Simulation summary

When Ru substituting for Co in Mn$_3$Co in Pm-3m (site fraction 1/8) is calculated with r²SCAN (remark: doubtful: it includes the strain energy of another functional's geometry), the ΔE$_{sub}$ is 0.2 eV.
When P substituting for O in alpha-cristobalite germania in P4$_1$2$_1$2 (site fraction 1/16) is calculated with SevenNet-0 (machine-learned potential), the ΔE$_{sub}$ is 3.8 eV.
When Sr substituting for La in LaAg$_4$Zn in F-43m (site fraction 1/4) is calculated with PBEsol, the ΔE$_{sub}$ is 0.3 eV.
When As substituting for Se in BaAg2GeSe4 in I222 (1 in 16) is calculated with r2SCAN+rVV10+SOC (remark: doubtful: it includes the strain energy of another functional's geometry), the ΔE$_{sub}$ is 1.4 eV.
We ran PET-OMAD-S (machine-learned potential) on Sb substituting for Sn in YRh2Sn in P63/mmc (1 in 8) and found that its ΔE$_{sub}$ is -0.2 eV.
We ran rSCAN on Rh substituting for Al in ZnAl2O4 spinel in Fd-3m (1 in 8) (remark: doubtful: it includes the strain energy of another functional's geometry) and found that its ΔE$_{sub}$ is 6.2 eV.
When Li substituting for Pd in FeCoPd2P2 in P-4m2 (1 in 8) is calculated with r2SCAN+SOC, the ΔE$_{sub}$ is -0.5 eV.
We ran LDA on In substituting for Ge in Li$_2$BaCd$_2$Ge$_2$ in R-3m (site fraction 1/8) (remark: doubtful: it includes the strain energy of another functional's geometry) and found that its ΔE$_{sub}$ is 0.7 eV.
We ran PBEsol on Mg substituting for Li in LiZrPdAl in F-43m (site fraction 1/8) and found that its ΔE$_{sub}$ is 0.9 eV.
We ran LDA on In substituting for Ge (site 2 of 8) in Co$_3$Ni$_5$Ge$_8$ in Pm (site fraction 1/16) (remark: doubtful: it includes the strain energy of another functional's geometry) and found that its ΔE$_{sub}$ is 1.0 eV.
When Co substituting for Pt in SrPt2GaAl in I-4m2 (1 in 10) is calculated with HSE06, the ΔE$_{sub}$ is 3.0 eV.
We ran SevenNet-0 (machine-learned potential) on Au substituting for Cd (site 2 of 3) in MgCd$_7$O$_8$ in P3m1 (site fraction 1/21) and found that its ΔE$_{sub}$ is 2.6 eV.